Calculated properties

At the DFT-r2SCAN level, a tantalum–hydrogen defect pair (Ta_Hf–H_i) in HfO2 in Pca21, no. 29 (charge -3, C1 symmetry, local vibrational mode: the 3rd highest of 3) (remark: its lab check passed, but had no case like this; may lie within the host's longitudinal optical band) shows a harm. freq. of 798 cm^-1. At the DFT-HSE06 level, an adatom of Ni on free-standing monolayer WS2 (2H) under 2% biaxial compression (remark: not checked against measurements) shows a binding energy of the free neutral atom to the sheet (positive if bound) of 1.58 eV.